First-principles data

compound & space group & case & functional & remark & result & expt. \\
\hline
HfZr2TiSi4 & Pm & - & DFT-PBEsol & - & density of states N(E) averaged over approximately E$_F$ ± 0.4 eV 0.334 states/eV per atom; isotropic shear modulus μ (Hill approximation) 100.1 GPa; Hill Young's modulus E$_H$ 246.8 GPa; isotropic Poisson ratio (VRH) 0.233 & - \\
titanium disulfide (TiS$_2$) & - & two-dimensional structure & DFT (LDA) & - & density of states N(E) averaged over approximately E$_F$ ± 0.4 eV 0.191 states/eV per atom & - \\
CdCuAsBr & - & two-dimensional structure & DFT (r2SCAN) & - & density of states N(E) averaged over approximately E$_F$ ± 0.4 eV 0.268 states/eV per atom & - \\
Sn & Cmce & Pb substituting for Sn (11-fold site), 12.5% Pb & DFT (LDA) & - & density of states N(E) averaged over approximately E$_F$ ± 0.4 eV 0.575 states/eV per atom & - \\
Zr$_4$CN$_3$ & C2/m & neutral point defect V$_{\mathrm{Zr}}$ (next to 2 C and 4 N), 32-atom supercell & DFT (r2SCAN) & - & density of states N(E) averaged over approximately E$_F$ ± 0.4 eV 0.252 states/eV per atom & - \\
TaNbMoCo9 & R3m & - & TPSS & - & density of states N(E) averaged over approximately E$_F$ ± 0.4 eV 0.908 states/eV per atom & - \\
tantalum nitride (TaN) & P6$_3$/mmc & point defect S$_{\mathrm{N}}$, x_S = 25% & DFT-PBEsol & - & density of states N(E) averaged over approximately E$_F$ ± 0.4 eV 0.334 states/eV per atom & - \\
SnSi$_2$Ge$_3$ & P3m1 & point defect Sb$_{\mathrm{Ge}}$ (next to 3 Si and 1 Sn), x_Sb = 8.33% & DFT-PBEsol & - & density of states N(E) averaged over approximately E$_F$ ± 0.4 eV 0.161 states/eV per atom & - \\
hexagonal palladium silicide & - & point defect Al$_{\mathrm{Si}}$ (site 2 of 2), x_Al = 16.7% & DFT (LDA) & - & density of states N(E) averaged over approximately E$_F$ ± 0.4 eV 0.296 states/eV per atom & - \\
SnSiGe2 & P3m1 & In substituting for Sn, 11.1% In & DFT-PBEsol & - & density of states N(E) averaged over approximately E$_F$ ± 0.4 eV 0.131 states/eV per atom & - \\
ThGeSe & I4/mmm & neutral point defect H$_{\mathrm{i}}$, 30-atom supercell & DFT (r2SCAN) & doubtful: the cells may differ in a second way, such as a distortion that only some of them made, so their differences needn't come from the stated change & density of states N(E) averaged over approximately E$_F$ ± 0.4 eV 0.201 states/eV per atom & - \\
PtIrGeSi & Pm & at a (001) biaxial strain of -1.5%, indices referred to the ordered structure's axes & DFT (r2SCAN) & - & density of states N(E) averaged over approximately E$_F$ ± 0.4 eV 0.156 states/eV per atom & - \\
rock salt hafnium carbide & Fm$\bar{3}$m & - & r2SCAN+rVV10 & - & density of states N(E) averaged over approximately E$_F$ ± 0.4 eV 0.121 states/eV per atom & - \\
Al$_2$Ni & P$\bar{3}$m1 & - & DFT-PBE & - & density of states N(E) averaged over approximately E$_F$ ± 0.4 eV 0.435 states/eV per atom & - \\
NiPtGe$_2$ & Pmn2$_1$ & (100)-oriented surface, film thickness 7.2 Å & DFT-PBE & - & density of states N(E) averaged over approximately E$_F$ ± 0.4 eV 0.502 states/eV per atom & - \\
W$_3$NbSe$_8$ & Pmm2 & - & GFN1-xTB (tight binding) & - & density of states N(E) averaged over approximately E$_F$ ± 0.4 eV 0.417 states/eV per atom & - \\
VNbTi$_2$Ta$_4$B$_8$ & C2/m & - & DFT-PBE & - & density of states N(E) averaged over approximately E$_F$ ± 0.4 eV 0.252 states/eV per atom & - \\
Ga$_2$In$_3$ & I4/mmm & point defect Mg$_{\mathrm{In}}$ (12-fold site), substituted fraction x = 1/15 & DFT (LDA) & doubtful & density of states N(E) averaged over approximately E$_F$ ± 0.4 eV 0.360 states/eV per atom & - \\
PdCo3Si8 & Cmmm & neutral Si vacancy (next to 4 Co and 6 Si), 24-atom cell & DFT (LDA) & - & density of states N(E) averaged over approximately E$_F$ ± 0.4 eV 0.376 states/eV per atom & - \\
Ni$_4$CoTi$_3$Si$_4$ & Pm & neutral point defect V$_{\mathrm{Ni}}$ (site 4 of 4), 24-atom supercell & DFT-PBEsol & - & density of states N(E) averaged over approximately E$_F$ ± 0.4 eV 0.776 states/eV per atom & - \\
Ge$_2$Sn$_3$ & C2/m & - & r2SCAN+D3(BJ) & - & density of states N(E) averaged over approximately E$_F$ ± 0.4 eV 0.049 states/eV per atom & - \\
Al$_2$CdSc$_4$Mg & R$\bar{3}$m & - & optB88-vdW & - & density of states N(E) averaged over approximately E$_F$ ± 0.4 eV 0.695 states/eV per atom & - \\
WCrN$_2$ & Pmm2 & - & revPBE & - & density of states N(E) averaged over approximately E$_F$ ± 0.4 eV 0.637 states/eV per atom & - \\
PdTiSi$_2$ & Pmn2$_1$ & neutral point defect V$_{\mathrm{Ti}}$, 32-atom supercell & DFT-PBEsol & - & density of states N(E) averaged over approximately E$_F$ ± 0.4 eV 0.444 states/eV per atom & - \\
rutile-type osmium dioxide & - & point defect H$_{\mathrm{O}}$, substituted fraction x = 1/16 & vdW-DF-C09 & - & density of states N(E) averaged over approximately E$_F$ ± 0.4 eV 0.556 states/eV per atom & - \\
Fe$_{15}$Zn & Pm$\bar{3}$m & - & DFT (r2SCAN) & - & density of states N(E) averaged over approximately E$_F$ ± 0.4 eV 0.691 states/eV per atom; degree of spin polarisation around E$_F$ -56.24 %; maximum atom-resolved spin moment 2.735 μB & - \\
Pb$_3$Sr & Pm$\bar{3}$m & - & DFT-PBEsol & doubtful & density of states N(E) averaged over approximately E$_F$ ± 0.4 eV 0.452 states/eV per atom & - \\
Co3Ge2S2 & R-3m & - & DFT (r2SCAN) & - & density of states N(E) averaged over approximately E$_F$ ± 0.4 eV 0.408 states/eV per atom; degree of spin polarisation around E$_F$ 45.88 %; maximum atom-resolved spin moment 0.388 μB & - \\
ZrTiN2 & P-6m2 & neutral O interstitial, 36-atom cell & DFT-PBE & - & density of states N(E) averaged over approximately E$_F$ ± 0.4 eV 0.284 states/eV per atom & - \\
nickel (Ni) & - & - & DFT-PBE & - & density of states N(E) averaged over approximately E$_F$ ± 0.4 eV 1.549 states/eV per atom; degree of spin polarisation around E$_F$ -68.30 %; isotropic shear modulus μ (Hill approximation) 94.00 GPa; Hill Young's modulus E$_H$ 243.2 GPa; C$_{11}$ 275.9 GPa; C$_{12}$ 156.5 GPa & shear modulus 76 GPa (electroformed), Young's modulus 210 GPa (298 K), C11 244 GPa (single crystal, 298 K), C12 150 GPa (fcc, single crystal, 300 K) \\
Ni$_3$CoSi$_8$ & Cmmm & neutral point defect N$_{\mathrm{i}}$, 24-atom supercell & WC & - & density of states N(E) averaged over approximately E$_F$ ± 0.4 eV 0.198 states/eV per atom & - \\
PdIrTi$_2$Si$_4$ & Pm & neutral point defect V$_{\mathrm{Ir}}$, 32-atom supercell & DFT-PBEsol & - & density of states N(E) averaged over approximately E$_F$ ± 0.4 eV 0.505 states/eV per atom & - \\